crystal, symmetry, functional, result
Sc3CoPd, Fmmm, DFT-r2SCAN, absorptive part of the interband relative permittivity at 0.5 eV 73; absorptive part of the interband relative permittivity at 0.75 eV 44; absorptive part of the interband relative permittivity at 1 eV 34; absorptive part of the interband relative permittivity at 1.25 eV 25; absorptive part of the interband relative permittivity at 1.5 eV 22; absorptive part of the interband relative permittivity at 2 eV 16
monoclinic NiCeBaSe4, P21/m, r2SCAN+rVV10, enthalpy of formation -1.6 eV atom⁻¹
triclinic PtLi5O4, P-1, DFT-r2SCAN, electron density-of-states effective mass 16 mₑ; 300 K effective density of conduction-band states NC 1.6e+21 cm^-3; energy distance to the next-lowest conduction band with the same spin orientation 2.74 eV; effective mass of holes 3.6 mₑ; density of states effective mass of holes 3.7 mₑ; effective density of states in the valence band at room temperature 1.8e+20 cm^-3
monoclinic BiBa6I5, C2/m, r2SCAN+rVV10, ρλ product along the least favorable axis 26.7 ×10⁻¹⁶ Ω m²
SrCoIrO6, P312, r2SCAN+U, maximum spin moment within an atomic sphere 0.67 μB
tetragonal Ga8RuSc2, P4/mmm, DFT-r2SCAN, ρλ product along the least favorable axis 20.5 ×10⁻¹⁶ Ω m²
orthorhombic AgNa2RbBr4, Cmcm, r2SCAN+rVV10, electron density-of-states effective mass 0.37 mₑ; 300 K effective density of conduction-band states NC 5.7e+18 cm^-3; energy separation to the next conduction band 0.61 eV; effective mass of holes 2.3 mₑ; density of states effective mass of holes 4.6 mₑ; effective density of states in the valence band at room temperature 2.5e+20 cm^-3
tetragonal ordered Hf0.2Zr0.8N, I4/m, DFT-r2SCAN, electronic density of states at the Fermi level N(EF) 0.32 per eV per atom
tetragonal PtRh2LaB, P4/mmm, DFT-r2SCAN, cell volume per atom 16 Å^3/atom
Sr3Pt7In2, R-3m, DFT-r2SCAN, "width of the energy range where the principal components of Re ε differ in sign 0.00 eV; mean ε2 over 800–2500 nm (interband only, no Drude term) 44"
monoclinic RbMnS2O8, C2/m, r2SCAN+U, electron density-of-states effective mass 24 mₑ; 300 K effective density of conduction-band states NC 3e+21 cm^-3; energy distance to the next-lowest conduction band with the same spin orientation 2.31 eV; effective mass of holes 7.0 mₑ; density of states effective mass of holes 8.6 mₑ; effective density of states in the valence band at room temperature 6.3e+20 cm^-3
Sr2AgZn3Ge4, P-4m2, DFT-r2SCAN, enthalpy of formation -0.4 eV atom⁻¹